DFT results

Crystal	Space group	System	Theory	Remark	Result
cubic ordered Mg₀.₇₅Cd₀.₂₅Te	P-43m, No. 215	Pᵢ, an ordered alloy	DD-RSH-CAM	a lower state may be missing; the guest may have taken a host atom's site; this method missed its lab check	highest stable charge 3 e
first-order saddle point along the gas-phase oxidative-addition pathway from RhH(CO)₃ + Cl₂ to RhHCl₂(CO)₃	-	singlet path	ωB97X-D3(BJ)	spin-contaminated	magnitude of the imaginary frequency 1756 cm-1; total Hirshfeld charge on the first reactant's atoms 0.07 e; magnitude of the net spin population on the first reactant's atoms 0.28